With mBEEF, we obtain for YSi2 (space group P6/mmm) (+1% uniaxial strain along [0001]) a calculated energy gap of 0.00 eV. As measured, unstrained YSi2 (phase not stated) has a band gap of 0 eV (metallic, no gap).
With DFT-HSE06, we obtain for tetragonal Ti$_{2}$Cu$_{3}$ (space group I4/mmm, No. 139) ([001], [100] shear strain component = +1.5%) a calculated energy gap of 0.00 eV.
Calculations on trigonal HfZr$_{2}$S$_{6}$ (space group P$\bar{3}$1m, No. 162) (in the unit cell of HfTi$_{2}$S$_{6}$) with GW (G0W0 from r2SCAN) yield a calculated energy gap of 1.19 eV.
Calculations on trigonal V$_{2}$Pt$_{3}$S$_{4}$Se$_{6}$ (space group P3m1, No. 156) (+1.5% biaxial strain parallel to (0001)) with HSE06+D3(BJ) yield a calculated energy gap of 0.00 eV.